{"compound": "bare W(110)", "system": "reaction HfCp2Me2 → Hf(C5H5)2Me* + Me* (HfCp2Me2 = bis(cyclopentadienyl)dimethylhafnium) at a full inhibitor layer of acetic acid (bound by AcOH → C2H3O2* + ½ H2; 7.4 per nm²), 1.48 nm² cell, gas at 10 Pa", "method": "transition-state theory on r2SCAN+rVV10", "remark": "not checked against measurements; from a constrained structure, not a true saddle; with estimated vibrations", "log10 of the prefactor of the reaction from the adsorbed state in s⁻¹ (250 °C)": 10.0, "log10 of the rate constant of the reaction from the adsorbed state in s⁻¹ (250 °C)": -59.2}
{"compound": "amorphous Al2O3 with 7.2 OH per nm²", "system": "reaction AlMe3 → AlMe2* + Me* (AlMe3 = trimethylaluminium) at a full inhibitor layer of bis(dimethylamino)dimethylsilane (bound by SiMe2(NMe2)2 + H* → SiC4H12N* + C2H7N; 1.8 per nm²), less one molecule per cell,, 1.11 nm² cell, gas at 10 Pa", "method": "transition-state theory on r2SCAN+rVV10", "remark": "not checked against measurements; one patch of a glass that a learned potential made; the slab has a lower form; with estimated vibrations", "log10 of the prefactor of the reaction from the adsorbed state in s⁻¹ (250 °C)": 12.8, "log10 of the rate constant of the reaction from the adsorbed state in s⁻¹ (250 °C)": 8.8}